1. hexagonal PdIrMg₄Si₂ (P6̄m2): r²SCAN optical dielectric constant (real part, 633 nm) 5.3, imaginary part of the dielectric function at 633 nm 16